Simulation summary

DFT (PBEsol) run on Au3Ag2In4 (space group P3m1, no. 156) (remark: without LO-TO splitting) finished: maximum zone-center phonon frequency (no LO-TO splitting) = 155 cm-1
HISS run on Y2IrGa3 (space group P63/mmc, no. 194), Al_Ga, 1 of 18 replaced finished: DOS near EF (about ±0.4 eV) = 0.186 states/eV per atom
hybrid DFT (HSE06) run on MnGaGe (space group P4/nmm, no. 129), Cu_Ga, 1 of 8 replaced finished: DOS near EF (about ±0.4 eV) = 0.308 states/eV per atom, spin polarization ratio near the Fermi energy = -25.31 %, cell spin magnetic moment = 25.92 Bohr magnetons, largest on-site spin moment = 3.527 Bohr magnetons
MS-PBEl run on PuTa2Rh9 (space group P-3m1, no. 164) finished: DOS near EF (about ±0.4 eV) = 0.903 states/eV per atom, spin polarization ratio near the Fermi energy = 36.76 %, largest on-site spin moment = 3.767 Bohr magnetons
HISS run on Ga5PAs3Sb (space group R3m, no. 160), (11-20) surface, slab thickness = 8.1 Å finished: calculated minimum vertical band gap = 2.181 eV
DFT (PBEsol) run on Sc2BiS (space group R-3m, no. 166) finished: elastic stiffness c13 = 72.55 GPa, elastic stiffness c33 = 128.2 GPa, elastic stiffness c44 = 62.41 GPa, VRH Poisson's ratio = 0.298, polycrystalline P-wave velocity = 4.567 km s⁻¹, aggregate shear-wave velocity VS = 2.450 km s⁻¹
DFT-LDA run on HfSnSe2Te2 (space group P3m1, no. 156) finished: DOS near EF (about ±0.4 eV) = 0.256 states/eV per atom
hybrid DFT (HSE06) run on NiAl7 (space group Fm-3m, no. 225), Si_Al (next to 12 Al), 1 of 28 replaced finished: DOS near EF (about ±0.4 eV) = 0.344 states/eV per atom
PET-MAD-S 1.6 (machine-learned potential) run on La4SnPbGe4 (space group P4/m, no. 83) finished: aggregate shear-wave velocity VS = 1.985 km s⁻¹, Debye temperature from elastic constants = 220.2 K
DFT (r2SCAN) run on La4SbSeS2 (space group Pmmm, no. 47) finished: lattice parameter a = 4.339 angstrom, b = 6.140 angstrom, c lattice constant = 8.653 angstrom, calculated density = 5.909 g/cm³, average nearest-neighbor distance ⟨dNN⟩ = 3.034 angstrom, average nearest-neighbor distance around Se (CN = 6) = 3.026 angstrom
DFT (r2SCAN) run on Zr5Ru4Cu (space group P4/mmm, no. 123) finished: DOS near EF (about ±0.2 eV) = 0.433 states/eV per atom
DFT (r2SCAN) run on ZrFe3Ge2 (space group P63/mmc, no. 194) finished: DOS near EF (about ±0.4 eV) = 0.649 states/eV per atom, spin polarization ratio near the Fermi energy = -12.81 %, largest on-site spin moment = 2.828 Bohr magnetons